Simulation summary

compound  space group  method  result
orthorhombic Cs<sub>2</sub>RbInP<sub>2</sub>  Ibam  r2SCAN+rVV10  electrons per atom (filled shells, In 5p) 1.8; electrons per atom (filled shells, P 3p) 4.4; band centre from the valence band top (filled shells, P 3p) -1.10 eV
orthorhombic CuHfSn<sub>2</sub>S<sub>5</sub>  Cmc2<sub>1</sub>  r2SCAN  electrons per atom (filled shells, Cu 3d) 9.6; band centre from the Fermi level (filled shells, Cu 3d) -2.24 eV; electrons per atom (filled shells, Hf 5d) 2.7; electrons per atom (filled shells, Sn 5s) 1.8; band centre from the Fermi level (filled shells, Sn 5s) -5.51 eV; electrons per atom (filled shells, Sn 5p) 1.7
monoclinic SrHfTe<sub>3</sub>  C2/m  r2SCAN+rVV10  electrons per atom (filled shells, Hf 5d) 2.7; electrons per atom (filled shells, Te 5s) 1.8; band centre from the valence band top (filled shells, Te 5s) -10.55 eV; electrons per atom (filled shells, Te 5p) 4.8; band centre from the valence band top (filled shells, Te 5p) -2.09 eV
monoclinic KLiCdO<sub>2</sub>  C2/m  r2SCAN  electrons per atom (filled shells, K 3p) 6.0; band centre from the valence band top (filled shells, K 3p) -12.71 eV; electrons per atom (filled shells, Cd 4d) 10; band centre from the valence band top (filled shells, Cd 4d) -6.79 eV; electrons per atom (filled shells, O 2p) 5.3; band centre from the valence band top (filled shells, O 2p) -1.31 eV
triclinic C<sub>26</sub>H<sub>16</sub>F<sub>8</sub>P<sub>2</sub>  P-1  r2SCAN+rVV10  electrons per atom (filled shells, C 2p) 2.7; band centre from the valence band top (filled shells, C 2p) -5.43 eV; electrons per atom (filled shells, H 1s) 0.7; band centre from the valence band top (filled shells, H 1s) -6.24 eV; electrons per atom (filled shells, P 3p) 2.8; band centre from the valence band top (filled shells, P 3p) -3.09 eV
tetragonal NiCrSbO<sub>6</sub>  P4<sub>2</sub>nm  r2SCAN+U  electrons per atom (filled shells, Ni 3d) 8.1; band centre from the valence band top (filled shells, Ni 3d) -2.75 eV; electrons per atom (filled shells, Cr 3d) 3.9; band centre from the valence band top (filled shells, Cr 3d) -3.67 eV; electrons per atom (filled shells, Sb 5s) 0.7; band centre from the valence band top (filled shells, Sb 5s) -8.57 eV
Tm2O3  C2/m  r2SCAN  electrons per atom (filled shells, Tm 5d) 1.2; band centre from the valence band top (filled shells, Tm 5d) -2.30 eV; electrons per atom (filled shells, O 2p) 4.9; band centre from the valence band top (filled shells, O 2p) -1.66 eV
tetragonal GaNbVO<sub>6</sub>  P4<sub>2</sub>nm  r2SCAN+U  electrons per atom (filled shells, V 3d) 2.9; band centre from the valence band top (filled shells, V 3d) -3.04 eV; electrons per atom (filled shells, O 2p) 4.9; band centre from the valence band top (filled shells, O 2p) -3.24 eV
orthorhombic BaCaMnS<sub>3</sub>  Cmcm  r2SCAN+rVV10  electrons per atom (filled shells, Ba 5p) 6.0; band centre from the valence band top (filled shells, Ba 5p) -12.41 eV; electrons per atom (filled shells, Mn 3d) 5.4; band centre from the valence band top (filled shells, Mn 3d) -2.35 eV; electrons per atom (filled shells, S 3p) 5.3; band centre from the valence band top (filled shells, S 3p) -2.10 eV
orthorhombic Ba<sub>2</sub>ZnGe<sub>3</sub>  Fmmm  r2SCAN  electrons per atom (filled shells, Ba 5p) 6.0; band centre from the Fermi level (filled shells, Ba 5p) -13.90 eV; electrons per atom (filled shells, Zn 3d) 10; band centre from the Fermi level (filled shells, Zn 3d) -7.87 eV; electrons per atom (filled shells, Ge 4s) 1.5; band centre from the Fermi level (filled shells, Ge 4s) -8.82 eV
cubic ScZrRhCu  F-43m  r2SCAN  electrons per atom (filled shells, Sc 3d) 1.8; band centre from the Fermi level (filled shells, Sc 3d) -2.39 eV; electrons per atom (filled shells, Zr 4d) 3.1; band centre from the Fermi level (filled shells, Zr 4d) -2.45 eV; electrons per atom (filled shells, Rh 4d) 8.3; band centre from the Fermi level (filled shells, Rh 4d) -3.03 eV
tetragonal La<sub>2</sub>Sb<sub>2</sub>TeS  P4mm  r2SCAN+rVV10  electrons per atom (filled shells, La 5d) 2.0; electrons per atom (filled shells, La 4f) 0.2; band centre from the Fermi level (filled shells, La 4f) -1.68 eV; electrons per atom (filled shells, Sb 5s) 1.7; band centre from the Fermi level (filled shells, Sb 5s) -9.09 eV; electrons per atom (filled shells, Sb 5p) 3.3
Na5InO4  Pmmn  r2SCAN  electrons per atom (filled shells, In 5s) 0.8; band centre from the valence band top (filled shells, In 5s) -5.17 eV; electrons per atom (filled shells, In 5p) 0.9; band centre from the valence band top (filled shells, In 5p) -1.69 eV; electrons per atom (filled shells, O 2p) 5.2; band centre from the valence band top (filled shells, O 2p) -0.75 eV
VPt6Al  P4/mmm  r2SCAN  electrons per atom (filled shells, V 3d) 3.7; band centre from the Fermi level (filled shells, V 3d) -2.40 eV; electrons per atom (filled shells, Pt 5d) 8.9; band centre from the Fermi level (filled shells, Pt 5d) -3.82 eV; electrons per atom (filled shells, Al 3p) 2.1; band centre from the Fermi level (filled shells, Al 3p) -5.11 eV
triclinic C<sub>15</sub>H<sub>13</sub>Cl<sub>3</sub>N<sub>3</sub>NdO  P-1  r2SCAN+rVV10  electrons per atom (filled shells, N 2p) 3.6; band centre from the valence band top (filled shells, N 2p) -4.02 eV; electrons per atom (filled shells, H 1s) 0.6; band centre from the valence band top (filled shells, H 1s) -5.85 eV; electrons per atom (filled shells, Nd 5d) 1.3; band centre from the valence band top (filled shells, Nd 5d) -2.17 eV
orthorhombic Sn<sub>2</sub>SeS  Pmn2<sub>1</sub>  r2SCAN+rVV10  electrons per atom (filled shells, Sn 5s) 1.8; band centre from the valence band top (filled shells, Sn 5s) -5.87 eV; electrons per atom (filled shells, Sn 5p) 1.8; electrons per atom (filled shells, Se 4p) 4.5; band centre from the valence band top (filled shells, Se 4p) -2.98 eV; electrons per atom (filled shells, S 3p) 4.6
monoclinic AcInO<sub>2</sub>Se  P2<sub>1</sub>/m  r2SCAN  electrons per atom (filled shells, Ac 5f) 0.4; band centre from the valence band top (filled shells, Ac 5f) -2.33 eV; electrons per atom (filled shells, O 2p) 4.8; band centre from the valence band top (filled shells, O 2p) -2.68 eV; electrons per atom (filled shells, Se 4p) 4.6; band centre from the valence band top (filled shells, Se 4p) -1.04 eV
monoclinic K<sub>3</sub>NbO(PO<sub>4</sub>)<sub>2</sub>  P2<sub>1</sub>/c  r2SCAN  electrons per atom (filled shells, K 3p) 6.0; band centre from the valence band top (filled shells, K 3p) -11.21 eV; electrons per atom (filled shells, Nb 4d) 2.6; band centre from the valence band top (filled shells, Nb 4d) -3.93 eV; electrons per atom (filled shells, P 3p) 1.1; band centre from the valence band top (filled shells, P 3p) -4.68 eV
tetragonal ZrCrSi  P4/nmm  r2SCAN  electrons per atom (filled shells, Zr 4d) 3.1; band centre from the Fermi level (filled shells, Zr 4d) -2.05 eV; electrons per atom (filled shells, Cr 3d) 5.0; band centre from the Fermi level (filled shells, Cr 3d) -2.25 eV; electrons per atom (filled shells, Si 3p) 3.1; band centre from the Fermi level (filled shells, Si 3p) -3.06 eV
orthorhombic MgZr<sub>2</sub>N<sub>3</sub>  Pnma  r2SCAN  electrons per atom (filled shells, Zr 4d) 2.3; band centre from the Fermi level (filled shells, Zr 4d) -4.44 eV; electrons per atom (filled shells, N 2p) 4.4; band centre from the Fermi level (filled shells, N 2p) -4.41 eV
tetragonal Li<sub>6</sub>BeZrF<sub>12</sub>  I4<sub>1</sub>/amd  r2SCAN  electrons per atom (filled shells, Zr 4d) 1.5; band centre from the valence band top (filled shells, Zr 4d) -2.68 eV; electrons per atom (filled shells, F 2p) 5.7; band centre from the valence band top (filled shells, F 2p) -1.34 eV
Pb2Cd3(SeO3)4I2  P2/c  r2SCAN  electrons per atom (filled shells, Pb 6s) 1.9; band centre from the valence band top (filled shells, Pb 6s) -6.00 eV; electrons per atom (filled shells, Pb 6p) 1.1; band centre from the valence band top (filled shells, Pb 6p) -3.21 eV; electrons per atom (filled shells, Cd 4d) 9.9; band centre from the valence band top (filled shells, Cd 4d) -6.83 eV
ScZrFeNi  P4mm  r2SCAN  electrons per atom (filled shells, Ni 3d) 8.9; band centre from the Fermi level (filled shells, Ni 3d) -2.17 eV
Mg3Mn2Si4O14  C2/c  r2SCAN+U  electrons per atom (filled shells, Mn 3d) 4.9; band centre from the valence band top (filled shells, Mn 3d) -3.22 eV; electrons per atom (filled shells, Si 3p) 0.9; band centre from the valence band top (filled shells, Si 3p) -5.38 eV; electrons per atom (filled shells, O 2p) 5.2; band centre from the valence band top (filled shells, O 2p) -3.51 eV
RaY2Si2S8  Cc  r2SCAN  electrons per atom (filled shells, Y 4d) 1.6; electrons per atom (filled shells, Si 3p) 2.2; electrons per atom (filled shells, S 3p) 4.8; band centre from the valence band top (filled shells, S 3p) -2.10 eV
trigonal K<sub>2</sub>ZrV<sub>2</sub>O<sub>8</sub>  P-3  r2SCAN  electrons per atom (filled shells, O 2p) 4.9; band centre from the valence band top (filled shells, O 2p) -1.66 eV
Ti2ZnGe3  Amm2  r2SCAN  electrons per atom (filled shells, Ge 4p) 3.0; band centre from the Fermi level (filled shells, Ge 4p) -3.53 eV
tetragonal antimony oxysulfide (Sb<sub>2</sub>OS<sub>2</sub>)  P4/nmm  r2SCAN+rVV10  electrons per atom (filled shells, Sb 5s) 1.8; band centre from the valence band top (filled shells, Sb 5s) -8.57 eV; electrons per atom (filled shells, Sb 5p) 1.8; band centre from the valence band top (filled shells, Sb 5p) -4.88 eV; electrons per atom (filled shells, O 2p) 4.9; band centre from the valence band top (filled shells, O 2p) -5.31 eV
monoclinic Ag<sub>7</sub>Se<sub>3</sub>S  Cm  r2SCAN  electrons per atom (filled shells, Ag 4d) 9.8; band centre from the Fermi level (filled shells, Ag 4d) -3.77 eV; electrons per atom (filled shells, Se 4p) 4.8; band centre from the Fermi level (filled shells, Se 4p) -2.78 eV; electrons per atom (filled shells, S 3p) 4.8; band centre from the Fermi level (filled shells, S 3p) -3.33 eV
YCo3  R-3m  r2SCAN  electrons per atom (filled shells, Y 4d) 2.4; band centre from the Fermi level (filled shells, Y 4d) -2.49 eV; electrons per atom (filled shells, Co 3d) 7.8; band centre from the Fermi level (filled shells, Co 3d) -2.51 eV
cubic BaCaHfZrO<sub>6</sub>  F-43m  r2SCAN  electrons per atom (filled shells, O 2p) 5.1; band centre from the valence band top (filled shells, O 2p) -1.82 eV
tetragonal Pd<sub>4</sub>Ag<sub>3</sub>Te  I4/mmm  r2SCAN  electrons per atom (filled shells, Te 5p) 4.0; band centre from the Fermi level (filled shells, Te 5p) -5.01 eV